Computed values

crystal & system & method & remark & coverage-averaged reaction energy, 0 → this coverage [eV] \\
\hline
reconstructed clean C54-TiSi$_2$(001) after adsorption of 5.1 N per nm² & reaction NH3(g) → N(surface) + 3/2 H2(g), 1.57 nm² slab cell & r²SCAN+rVV10 & not checked against measurements; a rebuilt layer, which a real surface needn't reach & -0.70 \\